Computed values

SevenNet-0 (machine-learned potential) predicts that Eu2Ca2As2O in I4/mmm (1 + 1 superlattice) has a G_Hill of 22.73 GPa, a Young's modulus E in the Hill approximation of 59.53 GPa, a single-crystal elastic constant C11 of 104.8 GPa, a single-crystal elastic constant C12 of 33.76 GPa, a single-crystal elastic constant C13 of 28.12 GPa and a single-crystal elastic constant C33 of 83.09 GPa. PET-OMat-S (machine-learned potential) gives LaPdGaN in P4/nmm a G_Hill of 45.27 GPa, a Young's modulus E in the Hill approximation of 118.8 GPa, a single-crystal elastic constant C11 of 136.4 GPa, a single-crystal elastic constant C12 of 83.12 GPa, a single-crystal elastic constant C13 of 83.51 GPa and a single-crystal elastic constant C33 of 188.3 GPa. SevenNet-0 (machine-learned potential) gives RhNiY2 in Pmma (1 + 1 superlattice) a G_Hill of 22.21 GPa, a Young's modulus E in the Hill approximation of 61.54 GPa, a Poisson's ratio from the Hill-averaged bulk and shear moduli of 0.385, a longitudinal sound velocity v_l (polycrystalline) of 4.330 km s⁻¹, a v_t (polycrystal) of 1.870 km s⁻¹ and a θ_D from elastic constants of 223.8 K. PET-OMat-S (machine-learned potential) predicts that Cu2ScLaCa2Se6 in Pm (1 + 1 superlattice) has a G_Hill of 20.86 GPa, a Young's modulus E in the Hill approximation of 54.71 GPa, a highest phonon frequency at q = 0 for the cell used in the calculation of 232.8 1/cm, a Poisson's ratio from the Hill-averaged bulk and shear moduli of 0.311, a longitudinal sound velocity v_l (polycrystalline) of 3.934 km s⁻¹ and a v_t (polycrystal) of 2.060 km s⁻¹. MACE-MPA-0 (machine-learned potential) predicts that SnInTi6 in P21/m (2 + 2 superlattice) has a G_Hill of 31.41 GPa, a Young's modulus E in the Hill approximation of 86.68 GPa, a Poisson's ratio from the Hill-averaged bulk and shear moduli of 0.380, a longitudinal sound velocity v_l (polycrystalline) of 5.206 km s⁻¹, a v_t (polycrystal) of 2.291 km s⁻¹ and a θ_D from elastic constants of 293.4 K. PET-OMAD-S (machine-learned potential) gives TaCdZnN3 in Cm (1 + 1 superlattice) a G_Hill of 43.48 GPa, a Young's modulus E in the Hill approximation of 117.8 GPa, a highest phonon frequency at q = 0 for the cell used in the calculation of 852.5 1/cm, a Poisson's ratio from the Hill-averaged bulk and shear moduli of 0.354, a longitudinal sound velocity v_l (polycrystalline) of 4.884 km s⁻¹ and a v_t (polycrystal) of 2.321 km s⁻¹. r2SCAN gives AuAgKFrTe2 in P3m1 (1 + 1 superlattice) a G_Hill of 14.54 GPa, a Young's modulus E in the Hill approximation of 37.23 GPa, a Poisson's ratio from the Hill-averaged bulk and shear moduli of 0.281, a longitudinal sound velocity v_l (polycrystalline) of 2.708 km s⁻¹, a v_t (polycrystal) of 1.495 km s⁻¹ and a θ_D from elastic constants of 151.7 K. PET-OMat-S (machine-learned potential) predicts that PtMn4 in I4/m (remark: not the ground state) has a G_Hill of 74.35 GPa, a Young's modulus E in the Hill approximation of 198.9 GPa, a single-crystal elastic constant C11 of 277.1 GPa, a single-crystal elastic constant C12 of 140.6 GPa, a single-crystal elastic constant C13 of 179.1 GPa and a single-crystal elastic constant C33 of 293.1 GPa. PET-MAD-S 1.6 (machine-learned potential) predicts that HfSiC2 in Pmc21 has a G_Hill of 57.02 GPa, a Young's modulus E in the Hill approximation of 153.9 GPa, a Poisson's ratio from the Hill-averaged bulk and shear moduli of 0.349, a longitudinal sound velocity v_l (polycrystalline) of 5.720 km s⁻¹, a v_t (polycrystal) of 2.752 km s⁻¹ and a θ_D from elastic constants of 394.6 K. rev-vdW-DF2 predicts that LiTlBr2Cl2 in Cm (1 + 1 superlattice) has a G_Hill of 8.90 GPa, a Young's modulus E in the Hill approximation of 22.86 GPa, a highest phonon frequency at q = 0 for the cell used in the calculation of 271.9 1/cm and a Poisson's ratio from the Hill-averaged bulk and shear moduli of 0.284. MACE-MPA-0 (machine-learned potential) predicts that IrFeRh6 in P-3m1 (2 + 2 superlattice) has a G_Hill of 122.1 GPa, a Young's modulus E in the Hill approximation of 316.6 GPa, a Poisson's ratio from the Hill-averaged bulk and shear moduli of 0.296, a longitudinal sound velocity v_l (polycrystalline) of 5.731 km s⁻¹, a v_t (polycrystal) of 3.084 km s⁻¹ and a θ_D from elastic constants of 425.4 K. PBEsol gives CdHgTe2 in P3m1 (2 + 2 superlattice) a G_Hill of 13.45 GPa, a Young's modulus E in the Hill approximation of 36.40 GPa, a Poisson's ratio from the Hill-averaged bulk and shear moduli of 0.353, a longitudinal sound velocity v_l (polycrystalline) of 2.943 km s⁻¹, a v_t (polycrystal) of 1.402 km s⁻¹ and a θ_D from elastic constants of 144.2 K.